Calculated properties

Crystal & Space group & Functional & Result \\
\hline
Mo$_3$WV$_3$ & P2$_1$/m & DFT-r2SCAN & σ$_{abs}$/V for a small spherical nanoparticle in water at λ = 400–700 nm 10 μm²/μm³; σ$_{abs}$/V for a small spherical nanoparticle in water at λ = 700–1350 nm 3.7 μm²/μm³ \\
EuLi$_4$N$_2$ & I4$_1$/amd & DFT-r2SCAN & N quadrupolar coupling constant C$_Q$ (absolute value) 0.366 MHz; highest-frequency N NQR line 0.329 MHz \\